Simulation summary

compound & symmetry & case & experimental value & theory & result \\
\hline
AgAuSn$_{8}$ & C222 & - & - & DFT (PBEsol) & ΔE$_{f}$ -0.07 eV atom⁻¹ \\
MgCdHgSe$_{3}$ & P$\bar{4}$m2 & - & - & DFT (r2SCAN) & volume 28.2 Å³/atom \\
SrCuN & P4$_{2}$/mmc & fixed CaCuN cell & - & hybrid DFT (HSE06) & theoretical E$_{g}$ (direct) 0.405 eV \\
CuInSTe & I2$_{1}$2$_{1}$2$_{1}$ & - & - & MACE-MPA-0+D3(BJ) (machine-learned potential) & volume 25.3 Å³/atom \\
In2Al5As4P3 & R3m & -1% biaxial strain in the (0001) plane & - & DFT (r2SCAN) & a-axis length 3.995 Å; unit-cell parameter c 69.78 Å; mass per unit volume 3.910 g/cm^3; avg. NN distance r$_{NN}$ 2.437 Å; shortest bond length from In to its first coordination sphere 2.500 Å; maximum first-shell bond length around indium 2.560 Å \\
BaAg$_{2}$Ga$_{3}$ & P6/mmm & fixed BaAg$_{2}$Sn$_{3}$ cell & - & DFT (r2SCAN) & theoretical band gap E$_{g}$ 0.00 eV \\
NbAgCu$_{4}$ & F$\bar{4}$3m & - & - & r2SCAN+SOC & volume 13.3 Å³/atom \\
Ga$_{2}$SSe$_{2}$ & Imm2 & +2% biaxial strain in (001), no Poisson relaxation & - & PBEsol+D3 & theoretical E$_{g}$ (direct) 1.207 eV \\
Rb2AuInBr4 & P2/m & - & - & DFT (PBEsol) & volume 37.1 Å³/atom \\
HfNbMo$_{3}$ & R3m & - & - & DFT (r2SCAN) & ρ × λ parallel to the c axis 10.79 10⁻¹⁶ Ω m² \\
Ni$_{5}$Ag & P4/mmm & - & - & rVV10+SOC & net magnetic moment μ 0.46 μB per atom \\
K₂NaYI₆ & R3 & - & - & WC & harmonic average of the effective mass of holes over crystal directions 0.862 mₑ \\
MgCd$_{2}$InPd$_{6}$Si$_{2}$ & R3m & - & - & DFT (r2SCAN) & ΔE$_{f}$ -0.53 eV atom⁻¹ \\
AgZn$_{2}$AlS$_{4}$ & I$\bar{4}$2m & - & - & r2SCAN+D4 & harmonic average of the effective mass of holes over crystal directions 0.702 mₑ \\
TiMnRhGe & F$\bar{4}$3m & -0.8% (001) biaxial strain & - & PBEsol+DMFT & largest lasting magnetic moment of any d shell in the paramagnetic regime 0.084 Bohr magnetons; maximum equal-time d-shell moment 1.793 Bohr magnetons \\
akimotoite (MgSiO3) & R-3 & -0.75% uniaxial strain along [1-100] & unstrained MgSiO3 (enstatite, Pbca): band gap 8.8 eV (300 K, normal-incidence specular reflectance) & M06 & theoretical band gap E$_{g}$ 9.25 eV \\